First-principles data

1. ZnO (10−10) covered by TiN (001): r²SCAN+rVV10 separation between the metal and substrate slabs 2.12 Å
2. orthorhombic DyAl2Si in Cmcm: r2SCAN heat of formation -0.39 eV/atom
3. Mg (10-10)/MgO (100) stack: r²SCAN+rVV10 with HSE06 band edges (remark: this method failed a lab check: a barrier's change between two metals on one substrate) electron Schottky barrier 2.45 eV, hole Schottky barrier 4.24 eV
4. P63/mmc Mg(0001) on P63/mmc V2AlC(0001): r²SCAN+rVV10 work per unit area to separate the interface into two free surfaces 2.71 J/m², d_min (film–substrate) 2.68 Å, junction contact potential -1.02 eV
5. R-3m BaNiF6(10-10) on Ia-3 In2O3(100): r²SCAN+rVV10 d_min (film–substrate) 2.15 Å
6. MoO3 (100)/AlInP2 (100) [zincblende (110)]: r²SCAN+rVV10 work per unit area to separate the interface into two free surfaces 0.840 J/m², d_min (film–substrate) 1.67 Å, interface dipole potential 0.969 eV
7. AuGa2 on ZnS(110): r²SCAN with HSE06 band edges (remark: this method failed a lab check: a barrier's change between two contacts on one III–V crystal; this method failed a lab check: a barrier's change between two nitrides or other such compounds on Si or Ge) electron Schottky barrier 1.31 eV, hole Schottky barrier 2.05 eV
8. junction between BaSnO3 and BaxPb1−xHfO3 (x = 0.5), pseudomorphic on BaSnO3(001): a dielectric-dependent hybrid + SOC valence band lineup (BaSnO3 measured from Ba0.5Pb0.5HfO3) -0.892 eV, calculated Eg(BaSnO3) 3.03 eV, calculated Eg(Ba0.5Pb0.5HfO3) 4.46 eV
9. film of CuScO2 (10-10) on HfS2 (0001): r²SCAN+rVV10 with HSE06 band edges valence band lineup (CuScO2 measured from HfS2) 0.598 eV, conduction band lineup (CuScO2 measured from HfS2) 2.40 eV
10. Al0.125Ga0.875N/In0.375Ga0.625N on In0.125Ga0.875N(0001): HSE06 + SOC (remark: this method failed a lab check: barrier for holes) valence band lineup (Al0.125Ga0.875N measured from In0.375Ga0.625N) -0.364 eV
11. Co2Si (101)/AlSb (111)B, fit 2: r²SCAN+rVV10 d_min (film–substrate) 2.29 Å, interface dipole potential -0.150 eV
12. film of CeO2 (111) on YOF (0001): r²SCAN+rVV10 with HSE06 band edges valence band lineup (CeO2 measured from YOF) -0.365 eV, conduction band lineup (CeO2 measured from YOF) -3.55 eV
13. PbY2HfTa2O12 in P2/c: r2SCAN mean atomic volume 12.7 Å³ per atom
14. β-W (110)/SiGe (110) stack: r²SCAN+rVV10 with HSE06 band edges (remark: this method failed a lab check: a barrier's change between two metals on one substrate) electron Schottky barrier 0.636 eV, hole Schottky barrier 0.372 eV
15. P21/c Sr2B2O5(001) on Fd-3m Si(110): r²SCAN+rVV10 work per unit area to separate the interface into two free surfaces 1.34 J/m², d_min (film–substrate) 1.82 Å, interface dipole potential -4.21 eV
16. P-62m Pd2Si(10-10) on P21/m V2O5(001): r²SCAN+rVV10 d_min (film–substrate) 1.64 Å, interface dipole potential -2.56 eV